tetragonal Ca5AgAu2 in I4/mcm; r²SCAN; interband ε2 (3 eV) 1.8; interband ε2 (5 eV) 3.6
Na3Pu3VS8 in R-3m; r²SCAN; net moment 1.07 μB/atom
trigonal Ca6AuN3Br2 in P-3m1; r2SCAN shifted to the HSE06 gap; calculated onset above band gap 0.14 eV; onset of direct absorption at 10 per μm 2.25 eV; direct absorption at 589 nm 2.6 per μm; efficiency of an ideal solar cell 0.5 μm thick by direct absorption 25.1 %
Nd3Ni13B2 in P6/mmm; r²SCAN; nearest neighbours (Ni–B) 2.04 Å; nearest neighbours (Ni–Ni) 2.43 Å; nearest neighbours (Nd–Ni) 2.88 Å
tetragonal CaSc3Pd4 in P4/mmm; r²SCAN; mean Bader basin volume (Ca) 14.1 Å³; mean Bader basin volume (Sc) 10.8 Å³; mean Bader basin volume (Pd) 26.0 Å³
orthorhombic CaAu4Si2 in Cmmm; r²SCAN; unscreened plasma energy of free electrons 6.16 eV; least unscreened plasma energy over polarisations 5.78 eV; lowest plasmon 13.18 eV; plasmonic quality −ε1/ε2 at 633 nm 0.32; sunlight absorbed by an opaque piece 37 %; daylight through a 10 nm film 34 %
trigonal TlMnScBr6 in P-31c; r2SCAN+U+rVV10; sizes of spin moments (with spin-orbit coupling, Mn) 4.55 μB
monoclinic RbVBP2O8(OH) in P2_1/c; r2SCAN+U; electron density of states mass 7.8 m_e; effective density of conduction states at 300 K 5.5e+20 per cm³; distance to the next conduction band of its spin 0.00 eV; distance to the conduction bottom of the other spin 1.29 eV; hole mass 19 m_e; hole density of states mass 7.1 m_e
tetragonal ZrCo2Ga5 in I4/mmm; r²SCAN; mean Bader charge (Zr) 1.31 e; mean Bader charge (Co) -0.38 e; mean Bader charge (Ga) -0.11 e
monoclinic calcium metagermanate in C2/c; r²SCAN; electron density of states mass 0.46 m_e; effective density of conduction states at 300 K 7.7e+18 per cm³; distance to the next conduction band 1.36 eV; hole mass 3.3 m_e; hole density of states mass 4.5 m_e; effective density of valence states at 300 K 2.4e+20 per cm³
cubic NiRh5S8 in F-43m; r²SCAN; volume 16.5 Å³/atom
InGaSeS2 in Cmc21; r2SCAN+rVV10; shear modulus 21.3 GPa; Young's modulus 53.9 GPa; Poisson ratio 0.27; density 4.66 g/cm³; hydrostatic bulk modulus 32.5 GPa; universal anisotropy index 2.2